Simulation summary

## Ba2Mg6Sn3 in P-62m
r2SCAN results
cell parameter a: 8.841 Å
c-axis lattice parameter: 4.842 Å
mass density: 3.935 g/cc
average distance from each atom to its closest neighbor: 3.055 Å
shortest nearest-neighbor distance: 2.876 Å

## ordered Mg0.875Zn0.125O in R-3m, point defect In(Mg) (site 2 of 4), with 4.76% indium
r2SCAN results
cell parameter a: 3.004 Å
c-axis lattice parameter: 58.83 Å
average distance from the dopant site to its 6 nearest neighbors: 2.263 Å
relative change in mean atomic volume: 3.029 %

## SnPb4SeTe4 in R-3m
r2SCAN results
cell parameter a: 4.547 Å
c-axis lattice parameter: 55.68 Å
mass density: 7.681 g/cc
average distance from each atom to its closest neighbor: 3.193 Å
shortest nearest-neighbor distance: 3.120 Å

## ZnSr2Te2F2 in P-4m2
r2SCAN results
cell parameter a: 4.241 Å
c-axis lattice parameter: 9.342 Å

## BaCu6As2 (barium copper arsenide) in P4/mmm, point defect Ge(As), with 25% germanium
r2SCAN results
cell parameter a: 4.161 Å
c-axis lattice parameter: 8.816 Å
average distance from the dopant site to its 5 nearest neighbors: 2.440 Å
relative change in mean atomic volume: 0.237 %

## SnPbSTe in P-1
PBEsol results
cell parameter a: 4.292 Å
b-axis length: 7.456 Å
c-axis lattice parameter: 7.471 Å

## Zr4RuN2 (zirconium ruthenium nitride) in Cmcm
r2SCAN results
cell parameter a: 3.295 Å
b-axis length: 11.17 Å
c-axis lattice parameter: 11.82 Å

## cobalt distannide in I4/mcm, no. 140, substitutional Na impurity at the Co site, site fraction 1/8
r2SCAN results
cell parameter a: 6.380 Å
c-axis lattice parameter: 5.569 Å
average distance from the dopant site to its 10 nearest neighbors: 2.888 Å
relative change in mean atomic volume: 4.846 %

## Pd4Ba2SbS7 in Cm, near pair
r2SCAN results
cell parameter a: 13.61 Å
b-axis length: 13.81 Å
c-axis lattice parameter: 8.071 Å
shortest Sb–Sb distance: 2.670 Å

## intermetallic La3Ru2Zn9 in C2/m
r2SCAN results
cell parameter a: 13.11 Å
b-axis length: 9.634 Å
c-axis lattice parameter: 4.433 Å

## intermetallic Fe3Co4Pd3 in P3m1, point defect Cu(Pd) (site 3 of 3), with 11.1% copper
PBEsol results
cell parameter a: 2.590 Å
c-axis lattice parameter: 20.88 Å
average distance from the dopant site to its 12 nearest neighbors: 2.598 Å
relative change in mean atomic volume: -1.042 %

## bcc Au, point defect Ge(Au), 1 in every 32 substituted
r2SCAN results
cell parameter a: 3.277 Å
average distance from the dopant site to its 8 nearest neighbors: 2.775 Å
relative change in mean atomic volume: -0.133 %

## B20 RuSi, point defect Pd(Si), with 6.25% palladium
r2SCAN results
cell parameter a: 4.717 Å
average distance from the dopant site to its 13 nearest neighbors: 2.724 Å
relative change in mean atomic volume: 0.800 %

## Ni6Ge2Si in P-62m
PBEsol results
cell parameter a: 6.421 Å
c-axis lattice parameter: 2.841 Å

## AgPS in Pnma
r2SCAN results
cell parameter a: 11.99 Å
b-axis length: 3.542 Å
c-axis lattice parameter: 5.876 Å

## Sr3SiO5 in P4/ncc, point defect In(Sr) (6-fold site), 1 in every 12 substituted
HSE06 results
cell parameter a: 7.033 Å
c-axis lattice parameter: 10.71 Å
average distance from the dopant site to its 6 nearest neighbors: 2.595 Å
relative change in mean atomic volume: -0.395 %

## ZrGe2N4 in R3m, point defect Fe(Ge) (3-fold site), 1 in every 8 substituted
r2SCAN results
cell parameter a: 6.014 Å
c-axis lattice parameter: 15.31 Å
average distance from the dopant site to its 3 nearest neighbors: 1.883 Å
relative change in mean atomic volume: 0.222 %

## NaSrLaBr6 in P3
r2SCAN results
cell parameter a: 8.072 Å
c-axis lattice parameter: 4.693 Å

## V2PdAgS4 (vanadium palladium silver sulfide) in P-3m1
r2SCAN results
cell parameter a: 3.169 Å
c-axis lattice parameter: 15.18 Å
mass density: 5.590 g/cc
average distance from each atom to its closest neighbor: 2.324 Å
shortest nearest-neighbor distance: 2.286 Å

## Ti5NiSb3 (titanium nickel antimonide) in P63/mcm, point defect Hf(Ti) (8-fold site), 1 in every 20 substituted
r2SCAN results
cell parameter a: 8.170 Å
c-axis lattice parameter: 5.448 Å
average distance from the dopant site to its 8 nearest neighbors: 2.881 Å
relative change in mean atomic volume: 0.874 %

## In2TiFCl4 in P4/mmm
PBEsol results
cell parameter a: 7.252 Å
c-axis lattice parameter: 3.906 Å
mass density: 3.543 g/cc
average distance from each atom to its closest neighbor: 2.497 Å
average bond length from Ti to its 2 closest atoms: 1.953 Å

## ordered HfS1.25Se0.75 in P3m1
r2SCAN+D3(BJ) results
cell parameter a: 3.675 Å
c-axis lattice parameter: 24.02 Å

## zinc-blende BeS in F-43m, point defect Ir(Be), 1 in every 27 substituted
HSE06 results
cell parameter a: 4.878 Å
average distance from the dopant site to its 4 nearest neighbors: 2.303 Å
relative change in mean atomic volume: 1.594 %

## Ga7P2As5 in I-4m2, point defect Sb(As) (site 3 of 3), 1 in every 10 substituted
r2SCAN results
cell parameter a: 3.988 Å
c-axis lattice parameter: 39.45 Å
average distance from the dopant site to its 4 nearest neighbors: 2.578 Å
relative change in mean atomic volume: 1.807 %